Simulation summary

With AM05, we obtain for W substituting for Nb in L12 NbRu3 (Pm-3m) (1 in 8) an average DOS within approximately ±0.4 eV of the Fermi level of 1.076 states/eV per atom.
Calculations on S incorporated on the As sublattice (S(As)) in Cs3Li3As2 (R-3m, rhombohedral) (1 in 8) with DFT (r2SCAN) (remark: doubtful: it includes the strain energy of another functional's geometry) yield a ΔE_sub of -0.77 eV.
Calculations on GaB3N3P (P3m1, trigonal) with optPBE-vdW (remark: doubtful: it includes the strain energy of another functional's geometry) yield an enthalpy of formation of -0.38 eV atom⁻¹.
With DFT (LDA), we obtain for the YRhPdZn (110) surface (F-43m, cubic) (6.8 Å film) a work function Φ of 3.57 eV.
With PET-OMat-S (machine-learned potential), we obtain for Pd3Se2 (R32) an enthalpy of formation of -0.28 eV atom⁻¹.
With PET-MAD-S 1.6 (machine-learned potential), we obtain for Sc6RuGe2 (P-62m, hexagonal) a bulk modulus of 77 GPa.
With BEEF-vdW, we obtain for Ta substituting for W in Ba2La2ZnW2O12 (R-3) (1 in 4) (remark: doubtful: it includes the strain energy of another functional's geometry) a ΔE_sub of -0.13 eV.
With DFT (r2SCAN), we obtain for the (100) surface of NiCu2Si (I-4m2) (7.2 Å film) an average nearest-neighbor distance of 2.367 Å, a vertical distance between the film's topmost and bottommost nuclei of 5.445 Å and a shortest interatomic distance of 2.287 Å.
With DFT-PBEsol, we obtain for Cd2SnGeAs4 (I-42m, tetragonal) (remark: without LO-TO splitting) a highest optical phonon frequency at Γ of 257 cm^-1.
With DFT (r2SCAN), we obtain for Np4SO3 (Pm-3m, cubic) (remark: doubtful) an average DOS within approximately ±0.4 eV of the Fermi level of 1.245 states/eV per atom and a spin polarization around the Fermi energy of 55.78 %.
Calculations on a (110) thin film of TiTa2Ru4Al (about 9 Å thick, with Ag for the outermost Al) with HISS yield an average DOS within approximately ±0.2 eV of the Fermi level of 0.464 states/eV per atom.
With hybrid DFT (HSE06), we obtain for the BaScAuS3 (010) surface (P2_1/m, monoclinic) (3.9 Å film) an EA of 2.22 eV.